Calculations on TaRhGa (P-62m) with r²SCAN yield an ωp of 3.11 eV, an rms Fermi velocity ⟨v_F²⟩^(1/2) of 3.23 ×10⁵ m/s, an electrical resistivity times electron MFP of 19.3 ×10⁻¹⁶ Ω m², a lowest plasma frequency ωp of 2.23 eV, a Drude plasma energy (maximum over directions) of 4.36 eV and a ρ0λ along the best axis of 10.9 ×10⁻¹⁶ Ω m².

With r²SCAN, we obtain for LaRuIrGe2 (No. 119) an ωp of 4.14 eV, an rms Fermi velocity ⟨v_F²⟩^(1/2) of 5.03 ×10⁵ m/s, an electrical resistivity times electron MFP of 16.2 ×10⁻¹⁶ Ω m², a lowest plasma frequency ωp of 3.18 eV, a Drude plasma energy (maximum over directions) of 5.57 eV and a ρ0λ along the best axis of 9.32 ×10⁻¹⁶ Ω m².